Calculated properties

Within transition-state theory on r²SCAN+rVV10, the reaction OH* + AcOH → OAc* + H2O (AcOH = acetic acid) on amorphous HfO2 with 6.7×10¹⁴ OH/cm² (cell footprint 1.19 nm², gas pressure set to 10 Pa) (remark: this method missed its lab check on sticking probabilities; one patch of a glass that a learned potential made; with estimated vibrations) is found to have an Arrhenius Ea of the reaction from the adsorbed state at 250 °C of 0.17 eV, a log10(A / s⁻¹) for the reaction from the adsorbed state at 250 °C of 13.1, a log10 of the first-order rate constant for reaction of the adsorbed species, in s⁻¹, at 250 °C of 11.5, a common logarithm of the rate coefficient for the reverse process (per second) at 250 °C of 12.9 and a log10 of the probability of reaction per gas-surface collision at 250 °C of 0.0.
SH on Te's site in free-standing monolayer 2H-MoTe2 was studied in r²SCAN+rVV10+SOC (remark: such values missed their lab check), where its transition level ε(1+/0) measured from the VBM equals 0.58 eV, its transition level ε(1+/0) measured down from the CBM equals 0.46 eV, its defect level ε(+1/0) with respect to the vacuum level equals -4.36 eV, its transition level ε(0/1-) measured from the VBM equals 1.15 eV, its transition level ε(0/1-) measured down from the CBM equals -0.11 eV and its defect level ε(0/-1) with respect to the vacuum level equals -3.80 eV.